First-principles data

We ran r²SCAN+rVV10 on HgPb₄Br₈ [C2/m] and found that its average Pb Bader charge is 1.21 e, its average Hg Bader charge is 0.01 e and its average Br Bader charge is -0.61 e. When K₂CsAs [Fm3̄m] is calculated with r²SCAN+rVV10, the average Cs Bader charge is 0.61 e, the average K Bader charge is 0.71 e and the average As Bader charge is -2.03 e. We ran r2SCAN on double perovskite IrNd₂LiO₆ and found that its average Li Bader charge is 0.90 e, its average Nd Bader charge is 2.22 e, its average Ir Bader charge is 1.95 e and its average O Bader charge is -1.22 e. When PtY₅Sb₂ [Pnma] is calculated with r²SCAN+rVV10, the average Y Bader charge is 1.45 e, the average Pt Bader charge is -3.07 e and the average Sb Bader charge is -2.08 e. When Sr2HgBr6 [P21/c] is calculated with r²SCAN+rVV10, the average Sr Bader charge is 1.61 e, the average Hg Bader charge is 0.73 e and the average Br Bader charge is -0.66 e. When U3O8(OH)2 [P-1] is calculated with r2SCAN, the average U Bader charge is 3.06 e, the average O Bader charge is -1.05 e and the average H Bader charge is 0.63 e. When LiSiB₆ [Cmce] is calculated with r2SCAN, the average Li Bader charge is 0.88 e, the average Si Bader charge is 1.98 e and the average B Bader charge is -0.48 e. When Sn₂AuTi₈ [C2/m] is calculated with r2SCAN, the average Ti Bader charge is 0.59 e, the average Au Bader charge is -1.80 e and the average Sn Bader charge is -1.47 e. When AlGaV₄N₂ [P6̄m2] is calculated with r2SCAN, the average V Bader charge is 1.05 e, the average Ga Bader charge is -0.65 e, the average Al Bader charge is -0.15 e and the average N Bader charge is -1.70 e. We ran r2SCAN on TiN [P6₃/mmc] and found that its average Ti Bader charge is 1.81 e and its average N Bader charge is -1.81 e. We ran r2SCAN on UBa₃O₆ [P2₁/c] and found that its average Ba Bader charge is 1.58 e, its average U Bader charge is 2.93 e and its average O Bader charge is -1.28 e. When Sn₃Ti₅O [P6₃/mcm] is calculated with r2SCAN, the average Ti Bader charge is 1.17 e, the average Sn Bader charge is -1.47 e and the average O Bader charge is -1.44 e. When TaSeBr [C2/m] is calculated with r²SCAN+rVV10, the average Ta Bader charge is 1.40 e, the average Se Bader charge is -0.80 e and the average Br Bader charge is -0.59 e. When AgCa₃ [Cmcm] is calculated with r2SCAN, the average Ca Bader charge is 1.01 e and the average Ag Bader charge is -3.04 e. We ran r²SCAN+U on UNaK₂Cl₆ [P2₁/c] and found that its average K Bader charge is 0.88 e, its average Na Bader charge is 0.89 e, its average U Bader charge is 2.12 e and its average Cl Bader charge is -0.79 e. We ran r²SCAN+rVV10 on KSbH₂Br₈ [P1̄] and found that its average K Bader charge is 0.87 e, its average Sb Bader charge is 1.83 e, its average H Bader charge is 0.21 e and its average Br Bader charge is -0.39 e. We ran r²SCAN+rVV10 on CsCl₄F [C2/m] and found that its average Cs Bader charge is 0.91 e, its average Cl Bader charge is -0.06 e and its average F Bader charge is -0.66 e. We ran r²SCAN+rVV10 on C₁₄H₁₄ClNO₆ [P1̄] and found that its average C Bader charge is 0.48 e, its average H Bader charge is 0.15 e, its average O Bader charge is -1.20 e, its average N Bader charge is -1.37 e and its average Cl Bader charge is -0.27 e. We ran r2SCAN on EuCeOS₂ [P4/nmm] and found that its average Ce Bader charge is 2.20 e, its average Eu Bader charge is 1.66 e, its average O Bader charge is -1.24 e and its average S Bader charge is -1.31 e. We ran r2SCAN on V2PdC [P63/mmc] and found that its average V Bader charge is 1.31 e, its average Pd Bader charge is -0.83 e and its average C Bader charge is -1.80 e. We ran r2SCAN on AuAg₂La₆ [P3̄m1] and found that its average La Bader charge is 0.76 e, its average Ag Bader charge is -1.50 e and its average Au Bader charge is -1.53 e. We ran r2SCAN on Os₅Tb₁₂C₁₅ [P6̄2m] and found that its average Tb Bader charge is 1.70 e, its average Os Bader charge is -0.05 e and its average C Bader charge is -1.34 e. We ran r2SCAN on alpha-MnS and found that its average Mn Bader charge is 1.28 e and its average S Bader charge is -1.28 e. When ZnAuPd₁₄ [Amm2] is calculated with r2SCAN, the average Pd Bader charge is -0.03 e, the average Au Bader charge is -0.23 e and the average Zn Bader charge is 0.63 e. We ran r2SCAN on Pd9PtGa2 [P4/mmm] and found that its average Pd Bader charge is -0.13 e, its average Pt Bader charge is -0.24 e and its average Ga Bader charge is 0.71 e. When Al₃PtY [P2₁/m] is calculated with r2SCAN, the average Y Bader charge is 1.55 e, the average Pt Bader charge is -4.19 e and the average Al Bader charge is 0.88 e. When Fe₉Mo₂Ta [R3̄m] is calculated with r2SCAN, the average Ta Bader charge is 1.17 e, the average Mo Bader charge is 0.33 e and the average Fe Bader charge is -0.20 e. When CoY₅Te₄ [I4/m] is calculated with r²SCAN+rVV10, the average Y Bader charge is 1.61 e, the average Co Bader charge is -2.43 e and the average Te Bader charge is -1.41 e. When K3Cr(OH)6 [R-3c] is calculated with r²SCAN+U, the average K Bader charge is 0.86 e, the average Cr Bader charge is 1.89 e, the average O Bader charge is -1.25 e and the average H Bader charge is 0.51 e. We ran r2SCAN on Pt₄Pd₃Ti [I4/mmm] and found that its average Ti Bader charge is 1.70 e, its average Pd Bader charge is -0.01 e and its average Pt Bader charge is -0.42 e. When Sr₂Sb [I4/mmm] is calculated with r²SCAN+rVV10, the average Sr Bader charge is 1.22 e and the average Sb Bader charge is -2.12 e. We ran r2SCAN on MoTiAs [P6̄2m] and found that its average Ti Bader charge is 1.33 e, its average Mo Bader charge is -0.06 e and its average As Bader charge is -1.27 e.